Computed values

| Crystal | Space group | Case | Theory | Magnetic moment [Bohr magnetons per atom] |
|---|---|---|---|---|
| Cr₄MnFeB₄ | P4/m, tetragonal | on the lattice of Mo4MnFeB4 | GGA-PBEsol | 0.53 |